Simulation summary

ZnHg2TeSSe (#4); r²SCAN (remark: without LO-TO splitting); highest phonon wavenumber at q = 0 (without LO–TO splitting): 289 cm-1